Computed values

Q: What does HSE06 on r2SCAN geometries give for a Ga atom (bonded to 4 O; 3.22 Å from the defect) at an O vacancy holding two H (charge 0; as two H on metals; the missing O was bonded to 2 In, 1 Ga and 1 Zn; nearest metals In at 2.0 Å, Ga at 2.3 Å, Zn at 2.6 Å, In at 2.6 Å and Zn at 3.5 Å) in low-density amorphous InGaZnO4 (4.75 g/cm³) (remark: such values missed their lab check; a learned potential made the glass; includes a lasting rearrangement of the glass)?
A: The C_Q(⁷¹Ga) is 20.7 MHz.

Q: What does DFT-r2SCAN give for a complex of aluminum substituting for scandium and nitrogen substituting for oxygen in bixbyite Sc2O3 (charge +4, C1 symmetry, local vibrational mode: the highest of 6 found about its light atoms)?
A: The fractional contribution of the defect's nitrogen atom to the kinetic energy of the mode is 0.60, the fraction of the mode's kinetic energy on an O atom 1.33 Å from the defect's N (larger fraction of 2 such atoms) is 0.20, the fraction of the mode's kinetic energy on an O atom 1.33 Å from the defect's N (smaller fraction of 2 such atoms) is 0.18 and the angular deviation from ⟨100⟩ of the motion of the nitrogen atom in the defect is 9 degrees.